Q: What does PBEsol on r2SCAN+rVV10 geometries give for TiO2:Dy (rutile, 2 Dy_Ti + 1 V_O in 16 f.u.) (lowest-energy arrangement identified, zero stress, space group P1, ideal rutile cell setting with a ≤ b) (remark: not checked against measurements; the rutile cell is partly reconstructed; the rutile cell can't hold a distortion that may lower it)?
A: The mean Born effective charge of O along a is -2.81 e, the mean Born effective charge of O along b is -2.79 e and the mean Born effective charge of O along c is -3.31 e.

Q: What does r2SCAN+rVV10 give for the reaction Al-O + NH3 → Al-NH2 + H-O of one molecule with one Al-O bond in amorphous Al2O3 (at one 1.82 Å bond picked as typical, with the attacked Al bonded to 5 O, and the leaving O to 3 Al at angles of 118° and 132° to the bond, at the transition state) (remark: a learned potential made the glass; other bonds change too; the attacked bond doesn't fully break)?
A: The Bader charge of the attacked Al is 2.49 e, the Bader charge of the leaving O is -1.55 e, the Bader charge of the molecule's N is -1.53 e and the Bader charge of the transferred H is 0.58 e.

Task: estimate the harmonic transition-state theory on r2SCAN+rVV10//rev-vdW-DF2 result for the elementary step SiFCH3* + * → CH3* + SiF* on Ru(0001) (remark: the same calculation in rev-vdW-DF2 missed its lab check on barriers).
Answer: log10 of the forward rate constant in s⁻¹ (200 °C) 10.2, log10 of the forward rate constant in s⁻¹ (300 °C) 10.5, log10 of the forward rate constant in s⁻¹ (400 °C) 10.8 and log10 of the backward rate constant in s⁻¹ (300 °C, per site at unit coverages) 6.0

Q: What does ωB97M-V without VV10//ωB97X-D3(BJ) give for gaseous SO2F2 (name: sulfuryl fluoride)?
A: The dipole moment is 1.13 D.

Q: What does scalar-relativistic ωB97M-V give for the Zn + Os system (two neutral atoms in free space) (lowest-energy state found, separate α and β spatial orbitals) (remark: unlike r2SCAN's)?
A: The net number of unpaired spins (1.4 Å apart) is 0.00 and the net number of unpaired spins (1.8 Å apart) is 2.

Task: estimate the optB88-vdW//rev-vdW-DF2 result for an adlayer of Cp on Si-terminated C54-TiSi2(111) (A = 1.36 nm²) (remark: not checked against measurements; the surface itself rearranges).
Answer: mean formation energy per adsorbate (0.7 per nm², against CH4(g) and H2(g)) 5.14 eV and mean formation energy per adsorbate (5.1 per nm², against CH4(g) and H2(g)) 5.97 eV

Q: What does DD-RSH-CAM give for Ru on In's site in zinc-blende InP (space group F-43m)?
A: The zero phonon line (hole capture at charge 0) is 0.84 eV, the relaxation energy (hole capture at charge 0) is 0.23 eV, the mean phonon energy (hole capture at charge 0) is 29 meV, the lower bound on the Huang Rhys factor (hole capture at charge 0) is 7.7, the classical barrier to nonradiative capture (hole capture at charge 0) is 0.42 eV and the emission peak if radiative (hole capture at charge 0) is 0.62 eV.

Task: estimate the scalar-relativistic r2SCAN result for the Si + Cd system (two neutral atoms in free space) (lowest state found, E(AB) − E(A) − E(B)) (remark: not checked against measurements).
Answer: interaction energy (0.5 Å apart) 1253.1 eV, interaction energy (0.6 Å apart) 722.8 eV, interaction energy (0.7 Å apart) 446.0 eV, interaction energy (0.8 Å apart) 280.9 eV, interaction energy (0.9 Å apart) 172.4 eV and interaction energy (1 Å apart) 107.1 eV